Computed values

Q: What does PET-OMAD-S (machine-learned potential) give for neutral antisite iridium on the tungsten sublattice (IrW) (site 2 of 2) in Rh2IrW (space group Amm2) (32-atom host supercell, chemical potentials taken from the elemental phases)?
A: The defect formation energy is 1.72 eV.

Task: estimate the PET-OMat-S (machine-learned potential) result for a neutral tellurium vacancy (VTe) (site 4 of 5) in Cd4Mg2SeTe5 (space group Pmm2) (24-atom host supercell, chemical potentials taken from the elemental phases).
Answer: defect formation energy 2.64 eV

Task: estimate the r2SCAN+rVV10 result for a neutral tellurium vacancy (VTe) in WSeTe (space group Pmmn) (24-atom host supercell, chemical potentials taken from the elemental phases).
Answer: defect formation energy 2.97 eV

Q: What does LDA give for a neutral nitrogen vacancy (VN) (next to 3 Ga and 1 In) in AlGa6InN8 (space group F-43m) (32-atom host supercell, chemical potentials taken from the elemental phases) (remark: doubtful: it includes the strain energy of another functional's geometry)?
A: The defect formation energy is 2.96 eV.

Task: estimate the MACE-MPA-0 (machine-learned potential) result for neutral antisite nickel on the iron sublattice (NiFe) in Ni4CoFe (space group Pmm2) (36-atom host supercell, chemical potentials taken from the elemental phases).
Answer: defect formation energy 0.08 eV

Task: estimate the PBEsol result for a neutral Y vacancy (site 3 of 3) in Y8S7 (space group I4/mmm) (30-atom cell, S-rich).
Answer: defect formation energy -1.86 eV

Q: What does HSE06 give for a neutral lithium vacancy (VLi) in LiCs2PO4 (space group Cmc21) (32-atom host supercell, chemical potentials taken from the elemental phases) (remark: doubtful: it includes the strain energy of another functional's geometry)?
A: The defect formation energy is 5.35 eV.

Q: What does PBEsol give for a neutral tantalum vacancy (VTa) (site 1 of 3) in MoTa3 (space group Pmma) (supercell size: 32 atoms, chemical potential limit: Mo-rich)?
A: The defect formation energy is 4.46 eV.

Q: What does r2SCAN+D3(BJ)-ATM give for a neutral native tellurium interstitial (Te_i) in Cu2Te (space group C2/m) (supercell size: 24 atoms, chemical potential limit: Cu-rich) (remark: doubtful: it includes the strain energy of another functional's geometry)?
A: The defect formation energy is 2.27 eV.

Task: estimate the r2SCAN result for neutral antisite aluminum on the barium sublattice (AlBa) in AlBaBO3F2 (space group P63/m) (48-atom host supercell, chemical potentials taken from the elemental phases).
Answer: defect formation energy 6.19 eV

Task: estimate the optB88-vdW result for neutral antisite aluminum on the boron sublattice (AlB) in Al2ScB6 (space group P6/mmm) (54-atom host supercell, chemical potentials taken from the elemental phases) (remark: doubtful: it includes the strain energy of another functional's geometry).
Answer: defect formation energy 3.93 eV

Task: estimate the PET-MAD-S 1.6 (machine-learned potential) result for neutral antisite aluminum on the gallium sublattice (AlGa) (site 3 of 4) in AlGa2N3 (space group Pm) (24-atom host supercell, chemical potentials taken from the elemental phases).
Answer: defect formation energy -1.94 eV

Q: What does HSE06 give for a neutral tellurium vacancy (VTe) in LaCsTe2 (space group P63/mmc) (32-atom host supercell, chemical potentials taken from the elemental phases) (remark: doubtful: it includes the strain energy of another functional's geometry)?
A: The defect formation energy is 4.44 eV.

Task: estimate the WC result for a neutral hafnium vacancy (VHf) (site 2 of 2) in GaHf2C (space group R3m) (28-atom host supercell, chemical potentials taken from the elemental phases) (remark: doubtful: it includes the strain energy of another functional's geometry).
Answer: defect formation energy 5.36 eV

Q: What does LDA give for a neutral B interstitial in Y6BiSe5 (space group C2/m) (36-atom cell, from the pure elements) (remark: doubtful: it includes the strain energy of another functional's geometry)?
A: The defect formation energy is 2.58 eV.

Task: estimate the r2SCAN result for a neutral nitrogen vacancy (VN) (site 4 of 6) in TiZrN2 (space group P4mm) (48-atom host supercell, chemical potentials taken from the elemental phases).
Answer: defect formation energy 3.63 eV

Q: What does HSE06 give for a neutral indium vacancy (VIn) in BiIn2Pd8 (space group P4/mmm) (33-atom host supercell, chemical potentials taken from the elemental phases) (remark: doubtful: it includes the strain energy of another functional's geometry)?
A: The defect formation energy is 4.02 eV.

Task: estimate the r2SCAN+rVV10 result for a neutral tantalum vacancy (VTa) (next to 6 Se) in WTaSe2Te2 (space group P3m1) (36-atom host supercell, chemical potentials taken from the elemental phases) (remark: doubtful: a reported test of magnetic order or of stability may not show what is said of it).
Answer: defect formation energy 3.95 eV

Q: What does mBEEF give for a neutral Ba vacancy in Ba2AuTe2F2 (space group P-4m2) (28-atom cell, from the pure elements) (remark: doubtful: it includes the strain energy of another functional's geometry)?
A: The defect formation energy is 5.60 eV.

Q: What does PET-OMAD-S (machine-learned potential) give for neutral antisite tellurium on the selenium sublattice (TeSe) (next to 3 Zr) in TiZrSe2Te2 (space group P3m1) (24-atom host supercell, chemical potentials taken from the elemental phases) (remark: doubtful: it includes the strain energy of another functional's geometry)?
A: The defect formation energy is 0.68 eV.

Q: What does r2SCAN give for neutral antisite zinc on the germanium sublattice (ZnGe) (site 3 of 3) in GaZn3Ca2Ge4 (space group P-4m2) (30-atom host supercell, chemical potentials taken from the elemental phases)?
A: The defect formation energy is 0.27 eV.

Task: estimate the LDA result for neutral antisite indium on the gold sublattice (InAu) in InCu2Au (space group I-4m2) (36-atom host supercell, chemical potentials taken from the elemental phases) (remark: doubtful: it includes the strain energy of another functional's geometry).
Answer: defect formation energy 0.61 eV

Task: estimate the optB88-vdW result for a neutral native antimony interstitial (Sb_i) in MoHfSb4 (space group Cm) (48-atom host supercell, chemical potentials taken from the elemental phases) (remark: doubtful: it includes the strain energy of another functional's geometry).
Answer: defect formation energy 4.90 eV

Task: estimate the MACE-MPA-0 (machine-learned potential) result for a neutral interstitial nitrogen atom (N_i) in Ir3Mn (space group I4/mmm) (supercell size: 32 atoms, chemical potential limit: Ir-rich).
Answer: defect formation energy 2.28 eV